Calculated properties

- Li2TaNbO6 [R3], neutral Li self-interstitial, 40-atom cell: PBEsol maximum host-atom displacement Δr_max 0.437 Å
- NaCl-type MgSe, neutral O interstitial, 32-atom cell: PBEsol maximum host-atom displacement Δr_max 0.752 Å
- KNaBr2F8 [I422], neutral Li interstitial, 24-atom cell: PBE maximum host-atom displacement Δr_max 1.186 Å
- BN [P-6m2], neutral B self-interstitial, under -3% of biaxial strain in the (0001) plane, 36-atom cell: rev-vdW-DF2 maximum host-atom displacement Δr_max 0.791 Å